compound	symmetry	method	result
La8PtIn2	C2/m	DFT (r2SCAN)	unscreened plasma energy of free electrons 2.19 eV; least unscreened plasma energy over polarisations 1.75 eV; lowest plasmon 11.17 eV; plasmonic quality −ε1/ε2 at 633 nm 0.28; sunlight absorbed by an opaque piece 37 %; daylight through a 10 nm film 20 %
Sc3Au2Zn7 intermetallic	R-3m	DFT (r2SCAN)	interband ε2 (3 eV) 10; interband ε2 (5 eV) 10
Sr3Pd3Ga8 intermetallic	C2/m	DFT (r2SCAN)	permittivity at 633 nm (ε1) -8.6; permittivity at 633 nm (ε2) 24
FeTiF6 (iron titanium fluoride)	Immm	r²SCAN+U	volume 15.2 Å³/atom
La2AgSi3	Fmmm	DFT (r2SCAN)	interband ε2 (3 eV) 15; interband ε2 (5 eV) 8.7
SrMg4Au5 intermetallic	P4/mmm	DFT (r2SCAN)	colour CIELAB (L*) 90; colour CIELAB (a*) -3; colour CIELAB (b*) -2; colour CIELAB (C*) 4
YLiSiO4	P2_1/c	DFT (r2SCAN)	gap slope with pressure 43.1 meV/GPa; theoretical gap slope with log volume -5.13 eV; theoretical least direct gap slope with log volume -5.13 eV; hydrostatic bulk modulus 119 GPa
C18H8F16I2N4	P-1	r²SCAN+rVV10	energy above hull 315 meV/atom; cohesive energy 4.72 eV/atom; density 2.47 g/cm³; formation energy with spin-orbit coupling -0.683 eV/atom